Calculated properties

Calculations on NiO$_{4}$Sr$_{3}$ (space group R$\bar{3}$c) with rigid-ion Morse (force field) yield a c$_{44}$ of 33.39 GPa, a Poisson's ratio (Hill) of 0.291, a polycrystalline longitudinal sound velocity of 4.918 km s⁻¹, a polycrystalline transverse sound velocity of 2.670 km s⁻¹ and a Debye temperature from elastic constants of 351.5 K. With PET-OMat-S (machine-learned potential), we obtain for PdPtSb$_{4}$ (space group P4/mmm) a c$_{44}$ of 9.45 GPa, a Poisson's ratio (Hill) of 0.426, a polycrystalline longitudinal sound velocity of 3.683 km s⁻¹, a polycrystalline transverse sound velocity of 1.322 km s⁻¹ and a Debye temperature from elastic constants of 154.3 K. Calculations on Ag$_{3}$Al$_{3}$Cu (space group R3m) with EAM (force field) yield a c$_{44}$ of 29.36 GPa, a Poisson's ratio (Hill) of 0.358, a polycrystalline longitudinal sound velocity of 4.683 km s⁻¹, a polycrystalline transverse sound velocity of 2.202 km s⁻¹ and a Debye temperature from elastic constants of 292.0 K. With SevenNet-l3i5 (machine-learned potential), we obtain for Cl$_{2}$HgNO$_{3}$Rb (space group P6$_{3}$/mmc) a c$_{44}$ of 3.40 GPa, a Poisson's ratio (Hill) of 0.362, a polycrystalline longitudinal sound velocity of 2.271 km s⁻¹, a polycrystalline transverse sound velocity of 1.055 km s⁻¹ and a Debye temperature from elastic constants of 126.3 K. Calculations on Br$_{6}$GeSr (space group R$\bar{3}$m) with SOGGA yield a c$_{44}$ of 5.56 GPa. Calculations on ordered Al$_{0.8}$Ga$_{0.2}$N (space group I$\bar{4}$m2) with PET-OMAD-S+D3(BJ) (machine-learned potential) yield a c$_{44}$ of 161.9 GPa, a Poisson's ratio (Hill) of 0.264, a Vickers hardness predicted by an empirical model of 16.86 GPa, a polycrystalline longitudinal sound velocity of 9.416 km s⁻¹, a polycrystalline transverse sound velocity of 5.335 km s⁻¹ and a Debye temperature from elastic constants of 807.1 K. With GGA-PBEsol, we obtain for Pt2CuAl4 (space group I4/mmm) a c$_{44}$ of 54.16 GPa, a Poisson's ratio (Hill) of 0.297, a polycrystalline longitudinal sound velocity of 4.842 km s⁻¹, a polycrystalline transverse sound velocity of 2.604 km s⁻¹ and a Debye temperature from elastic constants of 351.9 K. With PET-OMat-S (machine-learned potential), we obtain for SSb$_{4}$Sc$_{5}$ (space group I4/m) a c$_{44}$ of 24.66 GPa, a Poisson's ratio (Hill) of 0.269, a polycrystalline longitudinal sound velocity of 4.793 km s⁻¹, a polycrystalline transverse sound velocity of 2.695 km s⁻¹ and a Debye temperature from elastic constants of 309.6 K. With MACE-MPA-0 (machine-learned potential), we obtain for Co$_{3}$Fe$_{2}$Zn (space group P$\bar{3}$m1) a c$_{44}$ of 75.93 GPa, a Poisson's ratio (Hill) of 0.308, a polycrystalline longitudinal sound velocity of 6.135 km s⁻¹, a polycrystalline transverse sound velocity of 3.229 km s⁻¹ and a Debye temperature from elastic constants of 472.4 K. Calculations on B$_{2}$Y (space group P6/mmm) (in the NpB$_{2}$ lattice) with PET-OMat-S (machine-learned potential) yield a c$_{44}$ of 169.2 GPa, a Poisson's ratio (Hill) of 0.188, a polycrystalline longitudinal sound velocity of 8.499 km s⁻¹, a polycrystalline transverse sound velocity of 5.268 km s⁻¹ and a Debye temperature from elastic constants of 781.1 K. Calculations on Hg2CdSTe2 (space group I-4m2) with optPBE-vdW yield a c$_{44}$ of 12.40 GPa, a Poisson's ratio (Hill) of 0.376, a polycrystalline longitudinal sound velocity of 2.791 km s⁻¹, a polycrystalline transverse sound velocity of 1.246 km s⁻¹ and a Debye temperature from elastic constants of 129.6 K. With PET-OMAD-S (machine-learned potential), we obtain for CaI$_{3}$In (space group R3m) a c$_{44}$ of 8.93 GPa, a Poisson's ratio (Hill) of 0.305, a polycrystalline longitudinal sound velocity of 2.310 km s⁻¹, a polycrystalline transverse sound velocity of 1.223 km s⁻¹ and a Debye temperature from elastic constants of 113.8 K.